Computed values

BeHgZn2S4 in R3m, +0.75% uniaxial strain along [1-100] / DFT-PBEsol / wavenumber of the lowest-lying optical phonon at the Brillouin zone centre (negative if imaginary): 29.05 cm^-1